Simulation summary

Task: estimate the RPBE//rev-vdW-DF2 result for the reaction H2* → 2 H* on Si-terminated tetragonal MoSi2(112) precovered with 14.5 O per nm² (1.24 nm² surface supercell) (remark: not checked against measurements; the surface itself rearranges; the layer has a lower arrangement that the search missed; may include a further rebuilding of the surface).
Answer: surface reaction energy ΔE, each adsorbate in its own cell -0.96 eV

Q: What does DD-RSH-CAM give for La on Si's site in 4H-SiC (P63mc) (on the 2a site with 4 C neighbours at a mean 1.88 Å) (remark: this method missed its lab check)?
A: The max. stable charge state q is 2 e and the lowest value of q among the stable charge states is -1 e.